Computed values

1. SiO2(101) (α-cristobalite, single SiOH: 4.9 nm⁻²), C atom (in C9H17N2O3Ti; bonded to H and 2 C; C-C 1.34 to 1.47 Å) of the adsorbed product of the step O-Ti(C5H5)(NMe2)2* + O3 → O-Ti(NMe2)2(C5H5O3)* (earlier: TiCp(NMe2)3 binds at O-H and loses NMe2 as HNMe2), coverage 0.61 × 10¹⁴ cm⁻²: r2SCAN on r2SCAN+rVV10 geometries (remark: the product may have lower forms) Bader charge of C (ground state) -0.01 e, Bader charge of C (with the core hole, counting its charge) -1.19 e, adsorbate's gain of Bader electrons with the core hole (which overstates the charge transfer) 0.09